Q: What does DFT (LDA) give for vacancy-ordered double perovskite Cs2TeCl6 (Fm-3m, #225) (pressure: 3 GPa)?
A: The mean electronic relative permittivity is 4.093.